Calculated properties

formula; space group; system; lab value; theory; remark; bulk modulus [GPa]
ordered Ge0.25Si0.75; P-4m2, No. 115; -; -; PBEsol; -; 88
AuPt; Pm-3m, No. 221; -; -; PBEsol; -; 224
Cd2Zr; Fd-3m, No. 227; -; -; PBEsol; -; 101
Ge2PdPt; P21/m, No. 11; -; -; PET-OMat-S (machine-learned potential); -; 132
CO8Si2Ti; C2, No. 5; -; -; MACE-MPA-0 (machine-learned potential); -; 27
MoRe; Pm-3m, No. 221; -; -; PET-OMAD-S (machine-learned potential); -; 310
BInP2; P-4m2, No. 115; -; -; PBE; -; 92
Co5PtSi3; Amm2, No. 38; -; -; PET-OMat-S (machine-learned potential); -; 186
Ba3Hf2O9Zr; Cmmm, No. 65; -; -; MACE-MPA-0+D3(BJ) (machine-learned potential); -; 162
GaY4N5; R3m; -; -; PET-OMat-S (machine-learned potential); -; 111
Co3Ge2; P-6m2, No. 187; -; -; r2SCAN; doubtful; 155
ZrTi2VC4; Pmmm; -; -; PET-MAD-S 1.6 (machine-learned potential); -; 238
Sr; Im-3m; -; Sr (Fm-3m): bulk modulus 12.1 GPa; PBE; -; 12
AgAlPtRu2; I4mm, No. 107; -; -; SevenNet-l3i5 (machine-learned potential); -; 167
RuNiSi4; R-3m; -; -; MACE-MPA-0 (machine-learned potential); -; 154
BaCu2Se2; I4/mmm, No. 139; -; -; LDA; -; 74
NaLiY2S4; P-1; P-1 order; -; MACE-MPA-0+D3(BJ) (machine-learned potential); -; 54
wurtzite AsGa; -; -; AsGa (F-43m): bulk modulus 75.3 GPa (293 K); PBE; -; 62
ordered Sn0.9Si0.1; R3m, No. 160; -; -; PET-OMAD-S (machine-learned potential); -; 42
MoN2Zr; P4/mmm, No. 123; -; -; r2SCAN; -; 296
Al3NNi; Pm-3m, No. 221; -; -; PBEsol; -; 156
AlNbC2; P63mc; -; -; PBE; -; 159
L12-ordered AgAu3; -; -; -; EAM (force field); -; 156
ordered In0.5Ga0.5P; P3m1, No. 156; -; -; PET-MAD-S 1.6 (machine-learned potential); -; 71